{"compound": "Na2Li2MnO4", "space_group": "Cmcm", "method": "DFT-r2SCAN", "net moment [μB per atom]": 0.33}
{"compound": "KRbBi2F8", "space_group": "P2/m", "method": "SevenNet-0+D3(BJ) (machine-learned potential)", "energy of formation [eV per atom]": -2.62}
{"compound": "t-ZrO2", "system": "uniaxial strain ε = +3% along [001]", "method": "HSE06@PBE", "calculated smallest direct gap [eV]": 6.255, "observed": "ZrO2 (tetragonal, P42/nmc): smallest direct gap 5.87 eV (film, nanostructure, 5 nm layers in Al2O3 nanolaminate, Al2O3 absorption subtracted, optical transmission and reflection)"}
{"compound": "SiGe5Sb8", "space_group": "Pm", "method": "DFT-PBEsol", "remark": "doubtful", "density of states within about 0.4 eV of the Fermi level [states/eV per atom]": 0.385}
{"compound": "tetrataenite (NiFe)", "system": "uniaxial strain ε = -1.6% along [001]", "method": "DFT-PBEsol", "net moment [μB per atom]": 1.59, "observed": "unstrained Fe0.5Ni0.5 (alloy, Fm-3m): saturation moment per atom 1.56 μB (single crystal, 300 K, disordered, volume magnetization)"}
{"compound": "Fe2CoNi", "space_group": "Cmmm", "method": "MACE-MPA-0 (machine-learned potential)", "energy of formation [eV per atom]": 0.00}
{"compound": "CsLi3S2", "space_group": "P-3m1", "system": "ε_biax = -1% in the (0001) plane", "method": "GW (G0W0 from LDA)", "calculated smallest direct gap [eV]": 4.655}
{"compound": "W2GeSi3", "space_group": "I4_1md", "system": "+2% uniaxial deformation along [001], cell otherwise fixed", "method": "DFT (LDA)", "calculated band gap [eV]": 0.00}
{"compound": "TiSTe", "system": "sheet, -2% biaxial strain in its plane", "method": "DFT-PBE", "density of states within about 0.2 eV of the Fermi level [states/eV per atom]": 0.465, "energy relative to the unstrained cell [meV/atom]": 6.521, "mean in-plane stress, positive in tension [N/m]": -1.457}
{"compound": "WMoO4", "space_group": "Cm", "system": "under an applied pressure of 2 GPa", "method": "HSE06@PBE", "calculated smallest direct gap [eV]": 2.116}
{"compound": "TiCo2Al3", "space_group": "P-3m1", "method": "MACE-MPA-0 (machine-learned potential)", "remark": "without LO-TO splitting", "top optical phonon [cm⁻¹]": 312}
{"compound": "NaInCl4", "space_group": "C2/m", "method": "PBE+D3(BJ)", "mean distance from the Na site to its 6 nearest neighbours [Å]": 2.783}
{"compound": "As2Te3", "system": "ultrathin sheet, both in-plane lattice constants changed by +0.8%", "method": "CHGNet 0.3.0 (machine-learned potential)", "lowest optical phonon at the zone centre (negative if imaginary) [cm⁻¹]": -28.13}
{"compound": "In3Al3P4As2", "space_group": "Cm", "system": "ε_biax = -0.8% in the (010) plane", "method": "PET-OMat-S+D3(BJ) (machine-learned potential)", "volume [Å³ per atom]": 23.4}
{"compound": "B2 NiMn", "method": "SCAN", "density of states within about 0.4 eV of the Fermi level [states/eV per atom]": 0.591, "largest spin moment on one atom [μB]": 3.640}
{"compound": "La2RuAlO6", "space_group": "P4/mmm", "system": "at 5 GPa", "method": "DFT-PBE", "volume [Å³ per atom]": 11.6}